tetragonal ordered K0.5Na0.5Ba0.5Sr0.5Ir3Ge3 (space group P4mm) by r²SCAN → shear modulus μ 37 GPa, Young's modulus E 91 GPa
monoclinic Na2CoFeO6 (space group C2/m) by r²SCAN → shear modulus μ 69 GPa, Young's modulus E 174 GPa